Simulation summary

CCSD(T)//ωB97X-D3(BJ) gives gas-phase OH⁺ formation via e⁻ + WO(OH)₂ → WO(OH) + OH⁺ + 2e⁻ (remark: not checked against measurements) a thermodynamic threshold energy at 0 K of 18.24 eV. B2GP-PLYP-D3(BJ)//ωB97X-D3(BJ) predicts that the gas-phase ion-pair formation e⁻ + P(OEt)3 → P(OEt)2⁺ + OEt⁻ + e⁻ (remark: not checked against measurements) has a thermodynamic threshold energy at 0 K of 8.47 eV.